Calculated properties

At the r2SCAN+U level, trigonal As2 Fe1 K2 O8 in P3̄ shows a m*_h,∥c of 34 m_e.